Computed values

When an O atom (bonded to 2 In, 1 Ga and 1 Zn; 3.89 Å from the defect) at interstitial H (charge -1; as a hydroxyl; nearest metals Ga at 2.3 Å, In at 2.4 Å, Ga at 2.4 Å, Ga at 2.6 Å and In at 3.0 Å) in amorphous InGaZnO4 is calculated with DFT (r2SCAN) (remark: such values missed their lab check; a learned potential made the glass; metals trap two of the electrons, and in HSE06 such forms are almost never as stable as charge +1; includes a lasting rearrangement of the glass), the ¹⁷O NMR quadrupolar coupling parameter C_Q is 2.69 MHz and the quadrupolar asymmetry is 0.40.